DFT results

With r2SCAN, we obtain for OsBr₄ (osmium tetrabromide) (Cmmm) a largest atomic moment of 1.12 μB, a magnetisation of 0.00 T and a lead of parallel spins over the best other order of -9 meV per magnetic atom.